DFT results

compound	symmetry	system	theory	remark	result
monoclinic Ag₂Cu₃Al₂ (001) surface	C2/m	13.8 Å film	vdW-DF2	-	DOS near E_F (about ±0.2 eV) 0.273 states/eV per atom
CrCo	Pmma	(001) surface, 17.2 Å film	r²SCAN+rVV10	-	DOS near E_F (about ±0.2 eV) 1.061 states/eV per atom
hexagonal Y₆PdBi₂ (10-10) surface	P-62m	14.5 Å film	HSE06 hybrid DFT	-	DOS near E_F (about ±0.2 eV) 0.814 states/eV per atom
Ti4MoCo3	P4/mmm	(110) surface, 10.7 Å film	GGA-PBEsol	-	DOS near E_F (about ±0.2 eV) 0.876 states/eV per atom
Ge4C	C2/m	-	GGA-PBEsol	-	DOS near E_F (about ±0.2 eV) 0.073 states/eV per atom; Hill shear modulus 65.48 GPa; E_Hill 158.9 GPa; Voigt-Reuss-Hill Poisson ratio ν_VRH 0.213; H_V (empirical estimate) 9.888 GPa; aggregate compressional wave velocity V_P 5.663 km s⁻¹
AgCu₇	-	(100)-cut slab, about 7 Å thick, with Ni for the outermost Ag	HSE06 hybrid DFT	doubtful	DOS near E_F (about ±0.2 eV) 0.251 states/eV per atom
Zr2MoGe2	P4/mbm	(100) surface, 6.8 Å film	rev-vdW-DF2	-	DOS near E_F (about ±0.2 eV) 1.032 states/eV per atom
tetragonal Ti₂VSn (110) surface	P4/mmm	4.7 Å film	GGA-PBEsol	-	DOS near E_F (about ±0.2 eV) 1.156 states/eV per atom; spin polarization near the Fermi level -9.69 %; largest local spin magnetic moment μ_spin 1.287 μ_B
monoclinic NbSn₃S₈	P2/m	two-dimensional structure, 1 layer	mTASK	doubtful: the cells may differ in a second way, such as a distortion that only some of them made, so their differences needn't come from the stated change	DOS near E_F (about ±0.2 eV) 0.156 states/eV per atom
orthorhombic ruthenium monoboride	Immm	-	r²SCAN+SOC	-	DOS near E_F (about ±0.2 eV) 0.295 states/eV per atom; mean Fermi velocity ⟨v_F⟩ 6.455 10⁵ m/s
triclinic AuAsTe (010) surface	P-1	10.7 Å film	HSE06 hybrid DFT	-	DOS near E_F (about ±0.2 eV) 0.271 states/eV per atom
tetragonal BaMg	P4/mmm	-	HSE06 hybrid DFT	-	DOS near E_F (about ±0.2 eV) 0.702 states/eV per atom; mean Fermi velocity ⟨v_F⟩ 6.019 10⁵ m/s
tetragonal MgLaAgSi₂	I-4m2	-	PBEsol+D3	-	DOS near E_F (about ±0.2 eV) 0.482 states/eV per atom
rhombohedral NbNi₃ (0001) surface	R-3m	6.4 Å film	GGA-PBEsol	-	DOS near E_F (about ±0.2 eV) 0.654 states/eV per atom
Pt₃Cu	-	(110)-cut slab, about 10 Å thick ({100} on the underlying cubic axes), with Pd for the outermost Pt	HSE06 hybrid DFT	-	DOS near E_F (about ±0.2 eV) 0.806 states/eV per atom
Mg₂YNi	-	(001)-cut slab, about 12 Å thick (on the ordered crystal's own axes)	GGA-PBEsol	-	DOS near E_F (about ±0.2 eV) 0.577 states/eV per atom
Ru5PdGa6	Immm	(001) surface, 12.7 Å film	GGA-PBEsol	-	DOS near E_F (about ±0.2 eV) 0.910 states/eV per atom
tetragonal HfTiMoNi (110) surface	P4mm	9.0 Å film	HISS+SOC	-	DOS near E_F (about ±0.2 eV) 0.587 states/eV per atom
cubic Pd₂AgSb (110) surface	Fm-3m	4.6 Å film	AM05	-	DOS near E_F (about ±0.2 eV) 0.477 states/eV per atom
tetragonal Hf₂NiZnN (100) surface	P4/nmm	13.6 Å film	HSE06 hybrid DFT	-	DOS near E_F (about ±0.2 eV) 0.354 states/eV per atom
orthorhombic CrCo₂ (010) surface	Cmcm	12.8 Å film	r2SCAN meta-GGA	doubtful	DOS near E_F (about ±0.2 eV) 0.957 states/eV per atom; spin polarization near the Fermi level -23.09 %; largest local spin magnetic moment μ_spin 2.003 μ_B
monoclinic Ru₂Rh₃Pt₄ (100) surface	C2/m	10.9 Å film	r²SCAN+SOC	-	DOS near E_F (about ±0.2 eV) 1.395 states/eV per atom
hexagonal LaAg₂Sn (10-10) surface	P6₃/mmc	12.4 Å film	HSE12	-	DOS near E_F (about ±0.2 eV) 0.457 states/eV per atom
monoclinic NiFe₂Se₄ (001) surface	C2/m	10.4 Å film	r2SCAN meta-GGA	doubtful	DOS near E_F (about ±0.2 eV) 0.485 states/eV per atom; spin polarization near the Fermi level 7.50 %; largest local spin magnetic moment μ_spin 3.399 μ_B
rhombohedral Ti₂Co₃Al₂	R3m	-	HSE06 hybrid DFT	-	DOS near E_F (about ±0.2 eV) 0.434 states/eV per atom; spin polarization near the Fermi level 30.50 %; largest local spin magnetic moment μ_spin 2.071 μ_B
L21 GdAu₂In	-	-	r2SCAN meta-GGA	-	DOS near E_F (about ±0.2 eV) 0.386 states/eV per atom; mean Fermi velocity ⟨v_F⟩ 8.948 10⁵ m/s; spin polarization near the Fermi level -21.74 %; largest local spin magnetic moment μ_spin 6.825 μ_B
orthorhombic LaZn₅Ga₂ (010) surface	Immm	14.1 Å film	HSE12s	-	DOS near E_F (about ±0.2 eV) 0.261 states/eV per atom
Ti₂TaNb₈	-	(001)-cut slab, about 12 Å thick (on the ordered crystal's own axes), with Zr for the outermost Nb	BEEF-vdW	-	DOS near E_F (about ±0.2 eV) 1.466 states/eV per atom
cubic RuRhZnSn (110) surface	F-43m	8.7 Å film	GGA-PBEsol	doubtful	DOS near E_F (about ±0.2 eV) 0.672 states/eV per atom
Sc2PtPd	Fm-3m	(110) surface, 13.8 Å film	r²SCAN+SOC	-	DOS near E_F (about ±0.2 eV) 0.638 states/eV per atom
hexagonal YbAgBi	P6₃mc	-	r2SCAN meta-GGA	doubtful: the average over energy may be far from the value at the Fermi level itself, and can even change the other way	DOS near E_F (about ±0.2 eV) 0.903 states/eV per atom
tetragonal RuIrO₄ (100) surface	I4₁md	9.5 Å film	r2SCAN meta-GGA	-	DOS near E_F (about ±0.2 eV) 0.597 states/eV per atom